Relaxed structures from a DFT study of Ag at the coincidence interface of Ru(0001) with Ti(0001)

They can include metastable forms and reference structures, such as a clean host or a free molecule. Learned potentials proposed many of the starting structures, and made any amorphous part.

A periodic cell (AgRu95Ti52), relaxed in r2SCAN with the first 29 atoms held:
148
Lattice="10.8168 0 0 -5.4084 9.3676 0 -5.4084 3.1225 21.8611" pbc="T T T"
Ti -4.581 6.018 18.827
Ti 5.49 3.174 18.908
Ti -2.504 3.744 18.884
Ti 0.239 4.628 18.886
Ti 3.228 5.356 18.884
Ti -1.746 6.794 18.908
Ti 1.175 7.486 18.897
Ti -6.671 8.085 18.908
Ti -3.651 8.953 18.884
Ti -0.779 9.666 18.897
Ti -8.731 10.269 18.897
Ti -5.787 10.888 18.886
Ti -2.787 11.906 18.886
Ru 3.575 4.398 21.034
Ru -4.574 4.484 21.018
Ru -1.848 4.523 21.034
Ru -5.912 6.779 21.018
Ru -3.257 6.791 21.018
Ru -0.455 6.775 21.002
Ru 2.245 6.794 21.012
Ru -4.653 9.132 21.034
Ru -1.913 9.085 21.012
Ru 0.827 9.14 21.046
Ru -7.3 9.213 21.002
Ru -0.58 11.433 21.002
Ru -8.667 11.541 21.012
Ru 0.93 4.431 21.095
Ru -3.303 11.407 21.095
Ru -5.962 11.584 21.095
Ru -0.523 2.105 1.329
Ru 2.184 2.109 1.319
Ru 4.908 2.111 1.34
Ru 7.616 2.117 1.345
Ru 3.547 4.432 1.311
Ru 6.257 4.448 1.308
Ru -1.866 4.471 1.307
Ru 0.828 4.452 1.319
Ru -3.235 6.807 1.31
Ru -0.534 6.81 1.339
Ru 2.179 6.766 1.347
Ru 4.876 6.777 1.309
Ru -4.602 9.13 1.308
Ru -1.894 9.148 1.346
Ru 3.525 9.114 1.338
Ru 0.829 9.134 1.361
Ru 0.833 1.321 3.433
Ru 3.534 1.331 3.434
Ru 8.952 1.319 3.437
Ru -0.52 3.665 3.432
Ru 2.185 3.663 3.438
Ru 4.892 3.668 3.431
Ru 7.602 3.671 3.436
Ru -1.878 6.007 3.426
Ru 0.827 5.999 3.436
Ru 3.538 5.994 3.436
Ru 6.242 6.005 3.436
Ru 4.889 8.342 3.432
Ru -3.235 8.35 3.429
Ru 6.246 1.33 3.45
Ru 2.187 8.337 3.451
Ru -0.53 8.35 3.453
Ru -0.517 2.096 5.588
Ru 2.19 2.098 5.583
Ru 4.883 2.086 5.59
Ru 7.589 2.094 5.586
Ru -1.867 4.435 5.581
Ru 0.836 4.441 5.585
Ru 3.525 4.437 5.587
Ru 6.244 4.428 5.568
Ru -3.207 6.781 5.572
Ru -0.505 6.778 5.59
Ru 2.184 6.787 5.594
Ru 4.891 6.792 5.571
Ru -4.565 9.124 5.578
Ru -1.867 9.122 5.594
Ru 0.835 9.126 5.589
Ru 3.538 9.127 5.582
Ru -1.893 1.322 7.679
Ru 0.85 1.302 7.675
Ru 3.534 1.29 7.705
Ru 6.232 1.323 7.712
Ru -3.228 3.636 7.692
Ru 4.868 3.645 7.668
Ru -0.512 3.659 7.672
Ru 2.179 3.658 7.712
Ru -4.564 5.989 7.651
Ru -1.842 5.985 7.674
Ru 0.861 5.997 7.708
Ru 3.552 6.014 7.678
Ru -3.208 8.319 7.681
Ru -0.508 8.324 7.72
Ru -5.914 8.365 7.683
Ru 2.197 8.354 7.705
Ru 6.162 4.434 9.762
Ru 3.502 4.493 9.841
Ru -3.179 6.657 9.806
Ru 4.991 6.822 9.776
Ru 0.836 9.129 9.836
Ag -0.494 2.069 9.939
Ru 2.22 2.108 9.87
Ru 4.816 2.098 9.858
Ru -1.904 4.401 9.855
Ru 0.849 4.447 9.925
Ru -0.477 6.723 9.867
Ru 2.25 6.83 9.865
Ru -4.475 9.067 9.88
Ru -1.855 9.053 9.88
Ru 3.562 9.11 9.88
Ru 7.514 2.098 9.955
Ti 3.832 3.61 12.019
Ti -4.035 4.414 12.009
Ti -1.271 5.203 12.004
Ti 1.546 5.821 11.986
Ti 4.384 6.49 11.99
Ti -3.391 7.456 12.008
Ti -0.453 8.062 11.976
Ti 2.413 8.73 11.994
Ti -5.503 9.409 12.012
Ti -2.516 10.247 11.989
Ti 0.452 10.855 12.013
Ti -2.131 2.244 12.088
Ti 0.905 3.018 12.092
Ti 2.511 2.476 14.341
Ti 5.426 3.201 14.284
Ti -2.495 3.919 14.334
Ti 0.361 4.648 14.342
Ti 3.261 5.329 14.294
Ti -4.615 6.081 14.259
Ti -1.694 6.799 14.28
Ti 1.225 7.514 14.28
Ti -6.683 8.23 14.286
Ti -3.753 9.005 14.314
Ti -0.866 9.679 14.281
Ti 2.06 10.371 14.331
Ti -5.827 11.105 14.291
Ti 0.814 2.915 16.63
Ti 3.786 3.664 16.586
Ti -4.15 4.359 16.573
Ti -1.296 5.132 16.594
Ti 1.648 5.793 16.604
Ti -6.271 6.508 16.559
Ti -3.348 7.27 16.561
Ti -0.435 7.97 16.607
Ti 2.487 8.661 16.616
Ti -5.441 9.369 16.58
Ti -2.507 10.139 16.615
Ti 0.4 10.86 16.611
Ti -7.47 11.567 16.607

A periodic cell (AgRu95Ti52), relaxed in r2SCAN with the first 29 atoms held:
148
Lattice="10.8168 0 0 -5.4084 9.3676 0 -5.4084 3.1225 21.8611" pbc="T T T"
Ti -4.581 6.018 18.827
Ti 5.49 3.174 18.908
Ti -2.504 3.744 18.884
Ti 0.239 4.628 18.886
Ti 3.228 5.356 18.884
Ti -1.746 6.794 18.908
Ti 1.175 7.486 18.897
Ti -6.671 8.085 18.908
Ti -3.651 8.953 18.884
Ti -0.779 9.666 18.897
Ti -8.731 10.269 18.897
Ti -5.787 10.888 18.886
Ti -2.787 11.906 18.886
Ru 3.575 4.398 21.034
Ru -4.574 4.484 21.018
Ru -1.848 4.523 21.034
Ru -5.912 6.779 21.018
Ru -3.257 6.791 21.018
Ru -0.455 6.775 21.002
Ru 2.245 6.794 21.012
Ru -4.653 9.132 21.034
Ru -1.913 9.085 21.012
Ru 0.827 9.14 21.046
Ru -7.3 9.213 21.002
Ru -0.58 11.433 21.002
Ru -8.667 11.541 21.012
Ru 0.93 4.431 21.095
Ru -3.303 11.407 21.095
Ru -5.962 11.584 21.095
Ru -0.525 2.112 1.321
Ru 2.183 2.115 1.321
Ru 4.906 2.117 1.338
Ru 7.612 2.124 1.344
Ru 3.545 4.439 1.31
Ru -1.867 4.478 1.31
Ru 0.826 4.459 1.321
Ru 6.254 4.456 1.305
Ru -3.237 6.815 1.306
Ru -0.536 6.816 1.337
Ru 2.177 6.774 1.344
Ru 4.875 6.784 1.306
Ru -4.603 9.139 1.31
Ru 3.524 9.121 1.338
Ru -1.896 9.156 1.344
Ru 0.828 9.141 1.37
Ru 0.827 1.335 3.435
Ru 3.528 1.343 3.442
Ru 8.951 1.335 3.443
Ru -0.523 3.676 3.435
Ru 2.18 3.675 3.435
Ru 4.887 3.682 3.425
Ru 7.6 3.684 3.429
Ru -1.881 6.017 3.425
Ru 0.823 6.01 3.443
Ru 3.534 6.005 3.429
Ru 6.237 6.018 3.432
Ru 2.185 8.35 3.45
Ru -3.24 8.366 3.429
Ru -0.536 8.361 3.45
Ru 4.887 8.355 3.425
Ru 6.243 1.344 3.45
Ru -0.527 2.114 5.597
Ru 2.186 2.112 5.597
Ru 4.874 2.112 5.582
Ru 7.591 2.112 5.588
Ru -1.871 4.449 5.584
Ru 6.231 4.449 5.565
Ru 0.831 4.462 5.596
Ru 3.526 4.457 5.584
Ru -3.216 6.797 5.566
Ru -0.513 6.79 5.582
Ru 2.18 6.8 5.587
Ru 4.884 6.809 5.566
Ru -4.574 9.148 5.584
Ru -1.872 9.143 5.587
Ru 0.83 9.141 5.579
Ru 3.537 9.152 5.583
Ru -1.896 1.342 7.733
Ru 0.831 1.331 7.702
Ru 3.538 1.311 7.732
Ru 6.216 1.342 7.67
Ru -3.245 3.675 7.671
Ru -0.525 3.678 7.701
Ru 2.185 3.679 7.701
Ru 4.863 3.668 7.673
Ru -4.577 6.017 7.653
Ru -1.854 6.002 7.672
Ru 0.849 6.033 7.731
Ru 3.542 6.035 7.67
Ru -3.215 8.345 7.671
Ru -0.517 8.337 7.67
Ru -5.926 8.386 7.673
Ru 2.2 8.376 7.671
Ru -1.909 4.391 9.841
Ru 3.496 4.521 9.841
Ru 6.14 4.486 9.784
Ru -3.199 6.699 9.784
Ru 4.964 6.87 9.783
Ru -4.502 9.142 9.842
Ru -0.492 2.125 9.864
Ru 2.16 2.137 9.864
Ru 4.817 2.163 9.913
Ru 7.534 2.182 9.877
Ru 0.826 4.426 9.864
Ru -0.524 6.716 9.913
Ru 2.272 6.817 9.878
Ru -1.902 9.057 9.878
Ag 0.831 9.142 9.933
Ru 3.612 9.18 9.917
Ti -2.015 2.113 11.959
Ti 3.837 3.561 12.012
Ti -4.003 4.285 12.006
Ti -1.248 5.17 12.009
Ti 1.569 5.755 11.956
Ti 4.445 6.391 12.001
Ti -3.369 7.386 12.004
Ti -5.509 9.334 12.012
Ti -2.477 10.194 11.96
Ti 0.83 2.899 12.073
Ti -0.487 7.982 12.062
Ti 2.489 8.587 12.062
Ti 0.479 10.859 12.062
Ti 2.516 2.432 14.327
Ti 5.411 3.168 14.31
Ti -2.465 3.811 14.298
Ti 0.387 4.594 14.327
Ti 3.266 5.293 14.296
Ti -4.583 6.019 14.261
Ti -1.702 6.729 14.308
Ti 1.233 7.444 14.295
Ti -6.636 8.157 14.309
Ti -3.725 8.955 14.298
Ti -0.846 9.64 14.296
Ti 2.097 10.344 14.295
Ti -5.828 11.036 14.328
Ti 0.828 2.897 16.628
Ti 3.781 3.635 16.587
Ti -4.126 4.337 16.566
Ti -1.289 5.085 16.586
Ti 1.65 5.769 16.604
Ti -6.263 6.464 16.566
Ti -3.352 7.253 16.565
Ti -0.433 7.944 16.615
Ti 2.493 8.648 16.613
Ti -5.418 9.336 16.587
Ti -2.504 10.119 16.605
Ti 0.422 10.829 16.614
Ti -7.478 11.539 16.605

A periodic cell (AgRu95Ti52), relaxed in r2SCAN with the first 29 atoms held:
148
Lattice="10.8168 0 0 -5.4084 9.3676 0 -5.4084 3.1225 21.8611" pbc="T T T"
Ti -4.581 6.018 18.827
Ti 5.49 3.174 18.908
Ti -2.504 3.744 18.884
Ti 0.239 4.628 18.886
Ti 3.228 5.356 18.884
Ti -1.746 6.794 18.908
Ti 1.175 7.486 18.897
Ti -6.671 8.085 18.908
Ti -3.651 8.953 18.884
Ti -0.779 9.666 18.897
Ti -8.731 10.269 18.897
Ti -5.787 10.888 18.886
Ti -2.787 11.906 18.886
Ru 3.575 4.398 21.034
Ru -4.574 4.484 21.018
Ru -1.848 4.523 21.034
Ru -5.912 6.779 21.018
Ru -3.257 6.791 21.018
Ru -0.455 6.775 21.002
Ru 2.245 6.794 21.012
Ru -4.653 9.132 21.034
Ru -1.913 9.085 21.012
Ru 0.827 9.14 21.046
Ru -7.3 9.213 21.002
Ru -0.58 11.433 21.002
Ru -8.667 11.541 21.012
Ru 0.93 4.431 21.095
Ru -3.303 11.407 21.095
Ru -5.962 11.584 21.095
Ru -0.526 2.115 1.319
Ru 2.181 2.117 1.321
Ru 4.904 2.12 1.341
Ru 7.611 2.127 1.346
Ru 3.544 4.442 1.311
Ru -1.87 4.483 1.306
Ru 0.825 4.461 1.32
Ru 6.252 4.458 1.308
Ru -3.238 6.819 1.305
Ru -0.538 6.82 1.338
Ru 2.177 6.776 1.345
Ru 4.873 6.787 1.305
Ru -4.605 9.141 1.309
Ru 3.523 9.125 1.349
Ru -1.897 9.16 1.347
Ru 0.827 9.145 1.36
Ru 0.827 1.341 3.439
Ru 3.526 1.349 3.441
Ru 8.948 1.341 3.435
Ru -0.525 3.683 3.429
Ru 2.178 3.68 3.436
Ru 4.885 3.685 3.429
Ru 7.595 3.691 3.43
Ru -1.884 6.026 3.425
Ru 0.82 6.015 3.435
Ru 3.532 6.01 3.435
Ru 6.235 6.022 3.432
Ru -3.241 8.371 3.43
Ru 2.179 8.355 3.45
Ru 4.884 8.36 3.428
Ru 6.238 1.347 3.457
Ru -0.538 8.368 3.45
Ru -0.522 2.127 5.585
Ru 2.172 2.12 5.599
Ru 4.878 2.113 5.595
Ru 7.578 2.124 5.586
Ru -1.874 4.458 5.58
Ru 0.827 4.465 5.588
Ru 3.521 4.47 5.591
Ru 6.228 4.458 5.568
Ru -3.22 6.808 5.566
Ru -0.514 6.804 5.589
Ru 2.178 6.806 5.588
Ru 4.878 6.812 5.56
Ru -1.873 9.146 5.596
Ru -4.573 9.157 5.581
Ru 0.823 9.153 5.582
Ru 3.528 9.16 5.583
Ru -5.919 8.393 7.642
Ru 0.814 1.337 7.727
Ru 3.525 1.322 7.713
Ru 6.226 1.338 7.735
Ru -1.888 1.378 7.666
Ru -3.253 3.683 7.671
Ru -0.528 3.686 7.698
Ru 2.181 3.691 7.705
Ru 4.859 3.681 7.675
Ru -4.584 6.028 7.65
Ru -1.861 6.015 7.673
Ru 0.849 6.033 7.705
Ru 3.533 6.056 7.694
Ru -3.219 8.357 7.682
Ru -0.516 8.356 7.708
Ru 2.178 8.382 7.67
Ru -1.918 4.409 9.833
Ru 0.824 4.449 9.846
Ru 6.131 4.502 9.785
Ru -3.201 6.721 9.78
Ru 4.971 6.86 9.784
Ru 2.161 2.146 9.865
Ru 4.818 2.142 9.869
Ru -0.468 2.205 9.91
Ru 7.485 2.211 9.907
Ru 3.488 4.53 9.86
Ru -0.496 6.757 9.874
Ru 2.201 6.857 9.919
Ru -1.857 9.072 9.878
Ru 0.802 9.137 9.858
Ru -4.459 9.152 9.893
Ag 3.584 9.236 9.921
Ti -1.989 2.149 11.987
Ti 3.859 3.547 12.014
Ti -3.978 4.272 12.007
Ti -1.225 5.126 12.004
Ti 1.591 5.731 11.986
Ti 4.477 6.356 11.985
Ti -3.347 7.373 12.018
Ti -0.413 7.976 12.016
Ti -2.463 10.175 11.992
Ti 0.512 10.774 11.971
Ti 0.872 2.886 12.064
Ti 2.387 8.531 12.108
Ti -5.418 9.351 12.062
Ti 2.522 2.414 14.33
Ti 5.432 3.119 14.284
Ti -2.457 3.813 14.307
Ti 0.397 4.556 14.329
Ti 3.286 5.275 14.303
Ti -4.582 5.999 14.259
Ti -1.68 6.715 14.289
Ti 1.221 7.406 14.329
Ti -6.636 8.136 14.28
Ti -3.704 8.927 14.323
Ti -0.807 9.615 14.277
Ti 2.104 10.33 14.276
Ti -5.809 11.032 14.329
Ti 0.833 2.884 16.633
Ti 3.798 3.623 16.581
Ti -4.132 4.322 16.562
Ti -1.275 5.085 16.587
Ti 1.658 5.742 16.611
Ti -6.262 6.469 16.562
Ti -3.338 7.227 16.568
Ti -0.444 7.937 16.616
Ti 2.508 8.644 16.618
Ti -5.421 9.32 16.587
Ti -2.489 10.113 16.608
Ti 0.431 10.815 16.607
Ti -7.472 11.529 16.605

A periodic cell (AgRu95Ti52), relaxed in r2SCAN with the first 29 atoms held:
148
Lattice="10.8168 0 0 -5.4084 9.3676 0 -5.4084 3.1225 21.8611" pbc="T T T"
Ti -4.581 6.018 18.827
Ti 5.49 3.174 18.908
Ti -2.504 3.744 18.884
Ti 0.239 4.628 18.886
Ti 3.228 5.356 18.884
Ti -1.746 6.794 18.908
Ti 1.175 7.486 18.897
Ti -6.671 8.085 18.908
Ti -3.651 8.953 18.884
Ti -0.779 9.666 18.897
Ti -8.731 10.269 18.897
Ti -5.787 10.888 18.886
Ti -2.787 11.906 18.886
Ru 3.575 4.398 21.034
Ru -4.574 4.484 21.018
Ru -1.848 4.523 21.034
Ru -5.912 6.779 21.018
Ru -3.257 6.791 21.018
Ru -0.455 6.775 21.002
Ru 2.245 6.794 21.012
Ru -4.653 9.132 21.034
Ru -1.913 9.085 21.012
Ru 0.827 9.14 21.046
Ru -7.3 9.213 21.002
Ru -0.58 11.433 21.002
Ru -8.667 11.541 21.012
Ru 0.93 4.431 21.095
Ru -3.303 11.407 21.095
Ru -5.962 11.584 21.095
Ru -0.523 2.109 1.317
Ru 2.185 2.112 1.318
Ru 4.907 2.114 1.341
Ru 7.615 2.12 1.348
Ru 3.548 4.436 1.311
Ru -1.866 4.474 1.31
Ru 0.828 4.457 1.318
Ru 6.257 4.453 1.308
Ru -3.235 6.813 1.307
Ru -0.535 6.814 1.337
Ru 2.179 6.771 1.345
Ru 4.877 6.78 1.304
Ru -4.601 9.135 1.32
Ru 3.527 9.118 1.339
Ru -1.894 9.153 1.346
Ru 0.829 9.139 1.361
Ru 0.831 1.33 3.431
Ru 3.533 1.338 3.442
Ru 8.953 1.33 3.442
Ru -0.521 3.672 3.43
Ru 2.184 3.67 3.43
Ru 4.893 3.675 3.428
Ru 7.603 3.678 3.433
Ru -1.876 6.013 3.425
Ru 0.825 6.007 3.435
Ru 3.538 6 3.431
Ru 6.241 6.013 3.437
Ru 2.187 8.348 3.449
Ru 4.888 8.349 3.427
Ru -3.234 8.359 3.431
Ru 6.247 1.337 3.456
Ru -0.529 8.357 3.452
Ru -0.518 2.111 5.587
Ru 2.184 2.11 5.587
Ru 4.877 2.097 5.594
Ru 7.598 2.1 5.596
Ru -1.863 4.444 5.588
Ru 3.528 4.45 5.578
Ru 6.238 4.446 5.567
Ru 0.835 4.451 5.587
Ru -3.21 6.787 5.562
Ru -0.508 6.788 5.589
Ru 2.184 6.801 5.591
Ru 4.891 6.796 5.562
Ru -4.566 9.14 5.583
Ru -1.862 9.135 5.588
Ru 0.835 9.132 5.587
Ru 3.535 9.146 5.585
Ru -5.927 8.376 7.644
Ru -1.872 1.331 7.73
Ru 0.834 1.333 7.682
Ru 3.521 1.301 7.723
Ru 6.226 1.326 7.71
Ru -3.241 3.665 7.674
Ru -0.514 3.669 7.699
Ru 2.187 3.674 7.693
Ru 4.871 3.659 7.665
Ru -4.558 6.014 7.669
Ru -1.855 6.002 7.681
Ru 0.861 6.016 7.711
Ru 3.542 6.025 7.665
Ru -3.189 8.324 7.659
Ru -0.51 8.339 7.713
Ru 2.202 8.369 7.708
Ru -1.896 4.371 9.829
Ru 3.501 4.51 9.832
Ru 6.158 4.458 9.771
Ru 4.927 6.808 9.753
Ru 0.848 9.133 9.83
Ru 4.823 2.113 9.868
Ru 7.535 2.127 9.868
Ru -0.517 2.16 9.886
Ru 2.19 2.185 9.888
Ru 0.836 4.424 9.869
Ru -3.16 6.64 9.861
Ru -0.48 6.728 9.865
Ru 2.254 6.848 9.881
Ag -4.463 9.126 9.918
Ru -1.78 9.065 9.915
Ru 3.579 9.175 9.936
Ti -2.026 2.179 11.999
Ti 3.838 3.603 12.006
Ti -4.008 4.361 12.004
Ti -1.256 5.196 11.995
Ti 1.579 5.753 11.974
Ti 4.443 6.471 11.987
Ti -3.351 7.392 12.05
Ti -0.436 8.017 11.997
Ti 2.404 8.638 12.008
Ti -2.458 10.23 11.965
Ti 0.479 10.821 11.984
Ti 0.811 2.874 12.075
Ti -5.626 9.413 12.159
Ti 2.504 2.46 14.325
Ti 5.416 3.155 14.284
Ti -2.485 3.862 14.308
Ti 0.384 4.601 14.323
Ti 3.282 5.306 14.297
Ti -4.612 6.037 14.268
Ti -1.685 6.765 14.296
Ti 1.213 7.465 14.289
Ti -6.696 8.153 14.326
Ti -3.754 8.986 14.274
Ti -0.846 9.643 14.277
Ti 2.093 10.355 14.282
Ti -5.845 11.096 14.37
Ti 0.833 2.919 16.637
Ti 3.784 3.639 16.582
Ti -4.143 4.343 16.564
Ti -1.288 5.097 16.582
Ti 1.649 5.779 16.6
Ti -6.271 6.475 16.573
Ti -3.351 7.264 16.557
Ti -0.436 7.953 16.616
Ti 2.483 8.665 16.616
Ti -5.422 9.336 16.606
Ti -2.516 10.124 16.598
Ti 0.413 10.836 16.605
Ti -7.496 11.553 16.613

A periodic cell (AgRu95Ti52), relaxed in r2SCAN with the first 29 atoms held:
148
Lattice="10.8168 0 0 -5.4084 9.3676 0 -5.4084 3.1225 21.8611" pbc="T T T"
Ti -4.581 6.018 18.827
Ti 5.49 3.174 18.908
Ti -2.504 3.744 18.884
Ti 0.239 4.628 18.886
Ti 3.228 5.356 18.884
Ti -1.746 6.794 18.908
Ti 1.175 7.486 18.897
Ti -6.671 8.085 18.908
Ti -3.651 8.953 18.884
Ti -0.779 9.666 18.897
Ti -8.731 10.269 18.897
Ti -5.787 10.888 18.886
Ti -2.787 11.906 18.886
Ru 3.575 4.398 21.034
Ru -4.574 4.484 21.018
Ru -1.848 4.523 21.034
Ru -5.912 6.779 21.018
Ru -3.257 6.791 21.018
Ru -0.455 6.775 21.002
Ru 2.245 6.794 21.012
Ru -4.653 9.132 21.034
Ru -1.913 9.085 21.012
Ru 0.827 9.14 21.046
Ru -7.3 9.213 21.002
Ru -0.58 11.433 21.002
Ru -8.667 11.541 21.012
Ru 0.93 4.431 21.095
Ru -3.303 11.407 21.095
Ru -5.962 11.584 21.095
Ru -0.525 2.114 1.318
Ru 2.182 2.117 1.317
Ru 4.906 2.12 1.337
Ru 7.612 2.126 1.346
Ru 3.545 4.441 1.308
Ru -1.869 4.481 1.308
Ru 0.826 4.461 1.32
Ru 6.252 4.457 1.317
Ru -3.238 6.817 1.304
Ru -0.537 6.818 1.34
Ru 2.178 6.775 1.349
Ru 4.873 6.785 1.307
Ru -4.604 9.14 1.31
Ru 3.523 9.123 1.34
Ru -1.895 9.157 1.347
Ru 0.828 9.143 1.363
Ru 0.827 1.338 3.43
Ru 3.527 1.345 3.434
Ru 8.948 1.336 3.435
Ru -0.523 3.68 3.429
Ru 2.178 3.68 3.43
Ru 4.885 3.683 3.426
Ru 7.598 3.687 3.429
Ru -1.881 6.023 3.43
Ru 0.822 6.015 3.439
Ru 3.532 6.01 3.44
Ru 6.235 6.023 3.433
Ru -3.239 8.368 3.431
Ru 4.883 8.359 3.425
Ru 6.242 1.344 3.457
Ru -0.534 8.365 3.454
Ru 2.182 8.354 3.456
Ru -0.524 2.121 5.585
Ru 2.179 2.124 5.587
Ru 4.876 2.112 5.584
Ru 7.585 2.113 5.59
Ru -1.87 4.455 5.575
Ru 0.827 4.461 5.591
Ru 3.521 4.464 5.58
Ru 6.228 4.456 5.567
Ru -3.22 6.805 5.561
Ru -0.516 6.799 5.591
Ru 2.186 6.804 5.601
Ru 4.877 6.814 5.567
Ru -1.871 9.147 5.593
Ru -4.576 9.154 5.582
Ru 0.829 9.151 5.59
Ru 3.532 9.158 5.59
Ru -3.242 3.679 7.648
Ru -4.59 6.037 7.636
Ru 0.829 1.343 7.7
Ru 3.529 1.323 7.705
Ru -1.888 1.36 7.702
Ru 6.219 1.353 7.728
Ru -0.53 3.683 7.695
Ru 2.183 3.687 7.7
Ru 4.848 3.668 7.653
Ru -1.862 5.999 7.675
Ru 0.849 6.029 7.708
Ru 3.554 6.035 7.708
Ru -0.517 8.348 7.706
Ru -5.931 8.388 7.67
Ru -3.219 8.355 7.669
Ru 2.186 8.377 7.711
Ru 0.809 4.438 9.846
Ru -3.188 6.759 9.766
Ru 4.933 6.941 9.834
Ru 0.82 9.143 9.832
Ru -4.508 9.164 9.844
Ru 3.569 9.215 9.842
Ru -0.5 2.134 9.866
Ru 2.162 2.15 9.862
Ru 4.794 2.075 9.903
Ru 7.554 2.104 9.901
Ru -1.893 4.387 9.862
Ru 3.407 4.51 9.908
Ag 6.117 4.485 9.872
Ru -0.502 6.743 9.869
Ru 2.242 6.859 9.895
Ru -1.867 9.069 9.864
Ti -1.998 2.144 12
Ti 3.824 3.521 12.028
Ti -1.249 5.137 12.005
Ti 1.571 5.74 11.981
Ti 4.436 6.374 12.021
Ti -3.407 7.364 11.982
Ti -0.44 8.001 11.985
Ti 2.428 8.63 11.971
Ti -5.52 9.313 11.998
Ti -2.497 10.172 11.984
Ti 0.478 10.8 11.987
Ti 0.852 2.884 12.054
Ti -3.945 4.266 12.217
Ti 2.511 2.418 14.332
Ti 5.4 3.116 14.312
Ti 0.406 4.582 14.33
Ti 3.28 5.268 14.311
Ti -4.584 6.045 14.28
Ti -1.696 6.715 14.273
Ti 1.242 7.447 14.277
Ti -6.675 8.164 14.283
Ti -3.731 8.926 14.297
Ti -0.835 9.616 14.283
Ti 2.084 10.347 14.278
Ti -5.801 11.016 14.329
Ti -2.394 3.797 14.362
Ti 0.822 2.894 16.628
Ti 3.788 3.629 16.591
Ti -4.135 4.323 16.582
Ti -1.27 5.102 16.596
Ti 1.661 5.764 16.605
Ti -6.265 6.473 16.563
Ti -3.324 7.243 16.566
Ti -0.432 7.931 16.605
Ti 2.494 8.65 16.605
Ti -5.412 9.318 16.581
Ti -2.502 10.114 16.605
Ti 0.427 10.822 16.61
Ti -7.465 11.507 16.616

A periodic cell (AgRu95Ti52), relaxed in r2SCAN with the first 29 atoms held:
148
Lattice="10.8168 0 0 -5.4084 9.3676 0 -5.4084 3.1225 21.8611" pbc="T T T"
Ti -4.581 6.018 18.827
Ti 5.49 3.174 18.908
Ti -2.504 3.744 18.884
Ti 0.239 4.628 18.886
Ti 3.228 5.356 18.884
Ti -1.746 6.794 18.908
Ti 1.175 7.486 18.897
Ti -6.671 8.085 18.908
Ti -3.651 8.953 18.884
Ti -0.779 9.666 18.897
Ti -8.731 10.269 18.897
Ti -5.787 10.888 18.886
Ti -2.787 11.906 18.886
Ru 3.575 4.398 21.034
Ru -4.574 4.484 21.018
Ru -1.848 4.523 21.034
Ru -5.912 6.779 21.018
Ru -3.257 6.791 21.018
Ru -0.455 6.775 21.002
Ru 2.245 6.794 21.012
Ru -4.653 9.132 21.034
Ru -1.913 9.085 21.012
Ru 0.827 9.14 21.046
Ru -7.3 9.213 21.002
Ru -0.58 11.433 21.002
Ru -8.667 11.541 21.012
Ru 0.93 4.431 21.095
Ru -3.303 11.407 21.095
Ru -5.962 11.584 21.095
Ru -0.527 2.115 1.318
Ru 2.181 2.117 1.32
Ru 4.905 2.119 1.337
Ru 3.545 4.44 1.312
Ru -1.87 4.48 1.307
Ru 0.824 4.46 1.321
Ru 6.252 4.458 1.307
Ru -3.239 6.818 1.305
Ru -0.537 6.817 1.339
Ru 2.175 6.775 1.347
Ru 4.872 6.785 1.308
Ru -4.605 9.14 1.309
Ru 3.521 9.123 1.338
Ru -1.898 9.158 1.345
Ru 7.61 2.125 1.355
Ru 0.826 9.143 1.361
Ru 0.826 1.339 3.431
Ru 3.526 1.347 3.434
Ru 8.949 1.337 3.437
Ru -0.524 3.679 3.437
Ru 2.178 3.679 3.436
Ru 4.883 3.683 3.433
Ru 7.597 3.688 3.429
Ru -1.882 6.024 3.425
Ru 0.82 6.014 3.439
Ru 3.531 6.009 3.435
Ru 6.234 6.023 3.431
Ru -3.242 8.368 3.43
Ru 4.883 8.357 3.425
Ru 6.238 1.344 3.452
Ru -0.538 8.363 3.451
Ru 2.182 8.353 3.455
Ru -0.521 2.121 5.588
Ru 2.177 2.119 5.592
Ru 4.871 2.117 5.587
Ru 7.584 2.115 5.586
Ru -1.873 4.456 5.579
Ru 0.824 4.46 5.595
Ru 3.528 4.457 5.592
Ru 6.225 4.456 5.56
Ru -3.223 6.804 5.564
Ru -0.514 6.801 5.588
Ru 2.177 6.814 5.599
Ru 4.881 6.815 5.567
Ru -1.872 9.146 5.593
Ru 0.827 9.141 5.582
Ru -4.576 9.156 5.582
Ru 3.528 9.153 5.585
Ru -3.254 3.692 7.642
Ru -4.581 6.021 7.649
Ru 0.826 1.341 7.707
Ru 3.524 1.323 7.707
Ru 6.205 1.336 7.678
Ru -1.879 1.357 7.681
Ru -0.537 3.674 7.713
Ru 2.177 3.685 7.702
Ru 4.875 3.666 7.706
Ru -1.857 6.012 7.663
Ru 0.848 6.029 7.71
Ru 3.538 6.044 7.678
Ru -5.929 8.393 7.662
Ru -3.219 8.354 7.681
Ru -0.514 8.351 7.708
Ru 2.187 8.392 7.729
Ru -1.89 4.45 9.844
Ru 3.484 4.523 9.844
Ru 6.112 4.554 9.839
Ru -3.208 6.715 9.764
Ru 4.961 6.882 9.765
Ru -0.482 2.13 9.923
Ru 2.161 2.15 9.856
Ru 4.763 2.11 9.9
Ag 7.505 2.146 9.933
Ru 0.81 4.435 9.858
Ru -0.502 6.746 9.863
Ru 2.234 6.852 9.88
Ru -1.867 9.089 9.877
Ru 0.795 9.117 9.876
Ru -4.517 9.16 9.865
Ru 3.609 9.159 9.877
Ti 3.843 3.557 12.002
Ti -4.002 4.303 12.048
Ti -1.235 5.135 11.992
Ti 1.575 5.738 11.98
Ti 4.45 6.373 11.985
Ti -3.401 7.358 12
Ti -0.445 8.005 12.005
Ti 2.423 8.611 11.955
Ti -5.502 9.346 12.039
Ti -2.483 10.167 11.996
Ti 0.401 10.774 12.039
Ti -1.881 2.148 12.108
Ti 0.864 2.871 12.08
Ti 2.537 2.426 14.329
Ti 5.417 3.142 14.299
Ti -2.459 3.827 14.325
Ti 0.386 4.559 14.319
Ti 3.283 5.273 14.298
Ti -4.594 6.025 14.261
Ti -1.683 6.716 14.273
Ti 1.238 7.449 14.277
Ti -6.673 8.155 14.277
Ti -3.72 8.924 14.312
Ti -0.837 9.607 14.305
Ti 2.102 10.325 14.264
Ti -5.768 11.024 14.377
Ti 0.846 2.904 16.64
Ti 3.795 3.627 16.588
Ti -4.135 4.33 16.568
Ti -1.277 5.086 16.585
Ti 1.653 5.762 16.6
Ti -6.269 6.475 16.561
Ti -3.325 7.237 16.565
Ti -0.435 7.926 16.611
Ti 2.495 8.653 16.603
Ti -5.418 9.301 16.591
Ti -2.513 10.119 16.608
Ti 0.434 10.825 16.608
Ti -7.483 11.525 16.617
